compound & case & method & remark & average initial-state O 1s core-level binding energy shift relative to the same atoms in the defect-free structure [eV] \\
\hline
a-InGaZnO$_4$ (cooling rate 3 K/ps) & 9 O atoms (those within 4 Å of the defect) at interstitial H (charge -1; as H on metal; nearest metals Zn at 1.6 Å, Zn at 1.9 Å, In at 2.5 Å, Zn at 2.7 Å and In at 2.8 Å) & r²SCAN & not checked against measurements; a learned potential made the glass; usually not the lowest form at this charge; includes a lasting rearrangement of the glass; without the cell's charged background, about 0.2 eV higher per unit of positive charge & -0.09 \\